First-principles data

- spinel MgGa2O4 in Fd-3m, electrons: r2SCAN with spin–orbit coupling maximum PF/τ at room temperature 2.3 ×10¹⁰ W/(m K² s), maximum PF/τ at 600 K 6.4 ×10¹⁰ W/(m K² s), maximum PF/τ at 900 K 12 ×10¹⁰ W/(m K² s)